Task: estimate the r²SCAN+rVV10 result for the band of the Si-O stretch of OH bonded to Si (mixed with the motion of the slab's own bonds; the lower in wavenumber of 2 such; 4 modes per cell) at the reacting site before the step O-H* + Hf(NEtMe)4 → O-Hf(NEtMe)3* + HNEtMe on amorphous SiO2 surface carrying 4.1 × 10¹⁴ OH/cm² (1.5 nm² cell) (remark: such values missed their lab check in r2SCAN+rVV10; one small patch, and a learned potential made the glass).
Answer: intensity-weighted band center in the harmonic approximation 964 1/cm and harmonic frequency with H replaced by D 918 1/cm

Q: What does DFT-r2SCAN give for an In atom (bonded to 5 O; to 6 O without the defect; 2.62 Å from the defect) at two interstitial H from a split H2 (charge 0; as one H on metal and a hydroxyl; the metals nearest to either H are Zn at 1.6 Å, Zn at 2.5 Å, In at 2.6 Å, In at 2.6 Å and In at 2.8 Å) in amorphous 1:1:2 indium-gallium-zinc oxide (remark: such values missed their lab check, which had only other elements; a learned potential made the glass)?
A: The C_Q(¹¹⁵In) is -174 MHz and the η_Q is 0.39.

Task: estimate the DFT-r2SCAN result for the Li_i–Cu_Zn complex in wurtzite ZnO [P63mc, No. 186] (charge +1, C1 symmetry, local vibrational mode: the highest of 2, mainly a stretch of O-Li) (remark: its lab check passed, but had no case like this; may lie within the host's longitudinal optical band).
Answer: wave number within the harmonic approximation 612 1/cm, vibrational frequency in the harmonic approximation with lithium-6 rather than lithium-7 in the defect centre 634 1/cm and ω_harm (¹⁶O→¹⁸O, one O at 1.88 Å from defect Li) 602 1/cm

Q: What does PBE0-D3(BJ)//ωB97X-D3(BJ) give for the reactant complex of the gas-phase oxidative addition Ru(PF3)4 + HCl → RuHCl(PF3)4 (singlet) (remark: not checked against measurements)?
A: The relative enthalpy ΔH at 298 K (isolated reactants taken as zero) is -47.5 kJ mol⁻¹.

Q: What does harmonic transition-state theory on rev-vdW-DF2 give for the reaction Ir(cod)(Cp)* → Ir(cyclo[CCHCHCHCH])(cod)* + H* on Ir(211) precovered with 7.7 O per nm² (1.82 nm² cell, cod: 1,5-cyclooctadiene) (remark: this method missed its lab check on clean surfaces' barriers; the barrier may be too low, as DFT didn't follow the whole path; any barrier to entering the layer is left out; may be too fast, as any rise to the separated fragments isn't counted)?
A: The decadic logarithm of the reactive sticking coefficient at 300 °C in the absence of blocking by the layer is 0.0.

Task: estimate the RPBE//rev-vdW-DF2 result for the reaction Al(CH3CH(CH2)CH3)3Cl* → Al(CH3CH(CH2)CH3)2Cl* + CH3CH(CH2)CH3* on Al/Cu-terminated η2-CuAl(001) (axes b < c < a).
Answer: transition-state energy relative to the adsorbed reactant 0.77 eV

Q: What does DFT-HSE06 give for the H_i–Sn_Ge complex in zinc-blende SiGe (an ordered alloy, charge 0, spin 1/2, about C3v symmetry, nucleus: Si with 4 Ge at 2.40 to 2.41 Å and 1 H at 2.53 Å, 5.93 Å from the atom with the most spin, mean of 3 alike) (remark: this charge is never the stable one; sensitive to the k-mesh; the isotropic part lacks core polarization)?
A: The A_iso(²⁹Si) is -1.05 MHz and the anisotropic part b of the silicon-29 hyperfine interaction (where A∥ = a + 2b) is -3.42 MHz.

Q: What does DD-PBE0 on HSE06 geometries give for the Se_Si–Au_Si complex in diamond cubic Si (charge 0, spin 1/2, about Cs symmetry, nucleus: Si with 3 Si at 2.32 to 2.36 Å and 1 Au at 2.37 Å, 2.37 Å from the atom with the most spin, mean of 2 alike) (remark: sensitive to the k-mesh; the isotropic part lacks core polarization)?
A: The A_iso(²⁹Si) is -93.8 MHz and the anisotropic part b of the silicon-29 hyperfine interaction (where A∥ = a + 2b) is -20.3 MHz.

Q: What does HSE06 ΔSCF on r²SCAN+rVV10 geometries give for a surface Cu atom (bonded to O; 1.1 Å below the adsorbate-free surface's top heavy atom; one of 2 alike) beside reacted NF3 (split into NO (with O from the slab, with no bond to the surface) and 3 × F (on Cu)) on clean Cu2O(111) slab (coverage 0.81 per nm²) (remark: its lab check passed, but had no case like this; another termination may be more stable; the surface is metastable, as it has a lower form; includes a rearrangement of the slab; its calibration, in a metal, may not carry over; other products may be lower; less sure, as electrons probably drifted into a level that the hole pulls down; less sure for a transition metal in a compound)?
A: The Cu 2p3/2 BE (vs. E_vac of the adsorbate-free surface, one-point calibration to experiment) is 937.44 eV.

Q: What does HSE06 on r²SCAN geometries give for a Ga atom (neighbours O at 1.83, 1.87, 1.88 and 1.93 Å; nearest metal Ga at 2.93 Å; 4.08 Å from the defect) at an O vacancy holding one H (charge 0; as H on metal; the missing O was bonded to 1 Ga and 3 Zn; nearest metals Zn at 1.8 Å, Zn at 2.0 Å, Ga at 2.2 Å, Zn at 2.5 Å and Zn at 3.2 Å) in amorphous 1:3:6 indium-gallium-zinc oxide (remark: a learned potential made the glass; this form is never the stable one in HSE06)?
A: The integrated s spin density within the atom's PAW sphere is 0.008 electrons, the atomic p spin population (PAW sphere) is 0.009 electrons and the d-projected spin population within the atomic PAW sphere is 0.006 electrons.

Q: What does r²SCAN+rVV10 give for a vacuum-separated ZrO2 (010) slab containing 6 cation planes and constructed from the non-centrosymmetric orthorhombic structure (space group Pca2_1) (polar axis c, 2×1 cell, bare, doped with 1 Ti for Zr per 54 Å² cell, dopants in the outermost cation layer) (remark: not checked against measurements)?
A: The average ECN of Ti is 4.3, the average Ti bond length is 1.890 Å, the average Bader charge on the titanium atoms is 2.27 e and the average change in bond vectors far from the dopants is 0.00 Å.

Task: estimate the DFT-r2SCAN result for an O atom (bonded to 2 Ga and 1 Zn; to 3 Ga and 1 Zn without the defect; 3.68 Å from the defect) at interstitial H (charge -1; as a hydroxyl; nearest metals Ga at 2.3 Å, Ga at 2.6 Å, Ga at 2.7 Å, Zn at 3.0 Å and Ga at 3.2 Å) in amorphous Ga-Zn oxide (Ga:Zn = 5:1) (remark: not checked against measurements; a learned potential made the glass; metals trap two of the electrons; includes a lasting rearrangement of the glass; without the cell's charged background, about 0.2 eV higher per unit of positive charge; with the core hole its sign may differ).
Answer: O 1s binding energy shift without final-state effects, relative to the O average in the defect-free film -0.12 eV and initial-state oxygen 1s core-electron binding energy minus that of the same atom without the defect 0.04 eV

Task: estimate the DFT-r2SCAN result for argon trapped by the oxygen vacancy in IrO2 [P42/mnm, No. 136] (remark: not checked against measurements).
Answer: log₁₀ c_v for 50% Ar trapping at 100 °C (c_v in vacancies per host atom) -59.6, log₁₀ c_v for 50% Ar trapping at 400 °C (c_v in vacancies per host atom) -33.4 and log₁₀ c_v for 50% Ar trapping at 800 °C (c_v in vacancies per host atom) -21.2

Q: What does r²SCAN+rVV10//rev-vdW-DF2 give for the reaction MoCp2Cl2* → MoCp2Cl* + Cl* on Mo(110) (remark: the same calculation in rev-vdW-DF2 missed its lab check; it probably has a faster way to split; further bonds break past the saddle)?
A: The transition-state energy relative to the adsorbed reactant is 0.28 eV and the apparent activation barrier, referenced to the gas-phase reactant is -3.32 eV.

Task: estimate the rev-vdW-DF2 result for substitutional Ir on one Si site 4.5 Å below the Si-terminated IrSi(011) surface (axes b < a < c) (remark: this method missed its lab check on pure metals; a whole plane shifted sideways, so it may depend on the slab's size).
Answer: substitutional formation energy E_form (Ir supplied by solid iridium, Si removed to solid silicon) 3.15 eV

Task: estimate the PBEsol on HSE06 geometries result for the O_i–H_i complex in C-type Y2O3 (charge 0, spin 1/2, about C1 symmetry) (remark: this charge is never the stable one).
Answer: sum of H atomic spin populations 0.00 electrons, sum of O atomic spin populations 0.99 electrons and sum of Y atomic spin populations 0.00 electrons

Q: What does RPBE-D3//r²SCAN+rVV10 give for SiH2Cl2 precursor or reactant on an unpassivated β-Si3N4(10-10) surface (coverage 0.76 per nm², reacted: split into SiH2Cl (on N) and Cl (on Si), 1 Si-Cl bond opened) (remark: not checked against measurements; other products may be lower)?
A: The ΔE_ads, reactive, from the gas phase (exothermic < 0) is -3.81 eV.

Q: What does optB86b-vdW on r²SCAN geometries give for vacancy-mediated tin diffusion in Ta2C [P-3m1, No. 164] (on Ta's site, paired with a vacancy of Ta) (remark: not checked against measurements)?
A: The impurity–vacancy binding energy (positive if attractive) is 1.36 eV.

Task: estimate the HSE06 on r²SCAN+rVV10 geometries result for a free-standing (001) film of 6 cation layers cut from tetragonal (P42/nmc) HfO2 (indexed on a 3.6 × 3.6 × 5.2 Å cell, with 4 H2O taken up on each face per 25 Å² cell) (remark: the same calculation in r2SCAN+rVV10 missed its lab check; the bare film is only metastable; it may have no barrier to the lower form; only metastable).
Answer: [E(slab + n H2O) − E(bare slab) − n E(H2O)]/n -0.712 eV

Q: What does r²SCAN+rVV10 on rev-vdW-DF2 geometries give for an ordered monolayer of the sulfonic acid C12H26O3S (R-SO3H → RSO3* + H*, R = dodecyl, H* on a surface anion) on bare tetragonal SrTiO3(001), TiO2-ended (3.3 molecules per nm², 1 per cell) (remark: not checked against measurements)?
A: The SAM formation energy per molecule vs the unfunctionalized surface and gas-phase precursor (negative if exothermic) is -3.96 eV.

Q: What does DFT-r2SCAN give for P trapped at a vacancy of Al in Mo3Al [Pm-3n] (P next to 12 Mo)?
A: The P vibrational energy ħω (lowest of three modes, frozen host lattice) is 29 meV, the intermediate ħω of the three localized P modes in a rigid host lattice is 29 meV and the energy of the highest of the three local vibrational modes of P in a frozen host lattice is 29 meV.

Task: estimate the DFT (LDA) result for monoclinic (P21/c) Hf0.5Zr0.5O2 with Ba on 6.25% of the cation sites and W on 6.25% of the cation sites (stress-free, one quasi-random Hf14Zr14Ba2W2O64 cell) (remark: not checked against measurements).
Answer: energy relative to the polar orthorhombic Pca2_1 phase -15.0 meV per formula unit

Task: estimate the rev-vdW-DF2 result for an ordered monolayer of the alcohol C8H18O (R-OH → RO* + ½ H2, R = octyl) on bare NiAl(110) (3.46 molecules per nm², 2 per cell).
Answer: number of gauche defects in the tails 0 per cell, mean number of surface anchoring bonds 2.5 per molecule, mean O_ads–Al_surf bond length 1.96 Å and O(molecule)–Ni(surface) bond length 2.23 Å

Q: What does HSE06-D3(BJ) on r²SCAN+rVV10 geometries give for a bilayer of GaSe-type GaInS2 (S-Ga-In-S from the bottom) in AbbA BccB stacking (sites lettered from the bottom, anions in capitals) (remark: not checked against measurements)?
A: The potential step (top vacuum minus bottom vacuum) is -831.4 mV.